r2SCAN predicts that Mg₃AlSc₂Cd₂ (Immm, #71) has a mean interatomic distance between aluminum and its 14 nearest neighbouring atoms of 3.232 Å.